Calculated properties

| formula | symmetry | case | functional | remark | result |
|---|---|---|---|---|---|
| monoclinic YLuSi2O7 | C2 | uniaxial strain ∥ [001]: +1% | LAK | - | directionally averaged hole effective mass (harmonic mean) 2.748 m0 |
| InGa3O6 | R3 | -2.25% uniaxial strain along [0001], other dimensions held | DFT (PBEsol) | - | directionally averaged hole effective mass (harmonic mean) 1.583 m0; strain-induced change in total energy 5.251 meV per atom; uniaxial stress (tension positive) -6.733 GPa |
| rhombohedral ordered AlAs0.5Sb0.5 | R3m | - | revPBE+D3(BJ) | - | directionally averaged hole effective mass (harmonic mean) 0.216 m0 |
| trigonal W3MoS3Se5 | P3m1 | (0001) in-plane biaxial strain of -2.4% | PBE+D3(BJ) | doubtful | directionally averaged hole effective mass (harmonic mean) 1.556 m0 |
| rhombohedral ordered In0.5Ga0.5S | R3m | - | DFT (PBE) | - | directionally averaged hole effective mass (harmonic mean) 0.297 m0 |
| tetragonal SrTiO3 | I4/mcm | (001) in-plane biaxial strain of -3% | GLLB-SC | doubtful | directionally averaged hole effective mass (harmonic mean) 4.458 m0 |
| tetragonal SrSnO3 | I4/mcm | -1.5% biaxial strain in the (100) plane | DFT (r2SCAN) | doubtful | directionally averaged hole effective mass (harmonic mean) 1.727 m0 |
| orthorhombic BaO2 | Pnma | under an applied pressure of 4.5 GPa | DFT (r2SCAN) | doubtful | directionally averaged hole effective mass (harmonic mean) 2.397 m0 |
| monoclinic ordered Ge0.5Si2.5N4 | Pm | (010) in-plane biaxial strain of -2% | rev-vdW-DF2 | - | directionally averaged hole effective mass (harmonic mean) 0.990 m0 |
| monoclinic ordered Sn0.25Ge0.75Te | Cm | - | DFT (r2SCAN) | - | directionally averaged hole effective mass (harmonic mean) 0.174 m0 |
| rhombohedral Ti4Pt3NiGe4 | R3m | - | DFT-LDA | - | directionally averaged hole effective mass (harmonic mean) 0.794 m0 |
| rhombohedral LiCu3O2 | R-3m | - | r²SCAN+D4 | - | directionally averaged hole effective mass (harmonic mean) 0.553 m0 |
| monoclinic ZrSnHf2Si2O12 | C2 | [010] axis strained by -3%, remaining dimensions unchanged | DFT-LDA | doubtful | directionally averaged hole effective mass (harmonic mean) 3.485 m0 |
| tetragonal LaOBiS2 | P4/nmm | - | PBE+D3(BJ)-ATM | doubtful | directionally averaged hole effective mass (harmonic mean) 1.601 m0 |
| Zn2SSe | Cm | -0.5% biaxial strain in the (100) plane | DFT (PBEsol) | - | directionally averaged hole effective mass (harmonic mean) 0.285 m0; strain-induced change in total energy 0.470 meV per atom; average in-plane stress (σ_xx + σ_yy)/2 (tensile > 0) -0.733 GPa |
| In2Ga2AlN5 | C2221 | -0.5% uniaxial strain along [010] | DFT (PBE) | - | directionally averaged hole effective mass (harmonic mean) 0.273 m0; strain-induced change in total energy 0.143 meV per atom; uniaxial stress (tension positive) -0.614 GPa |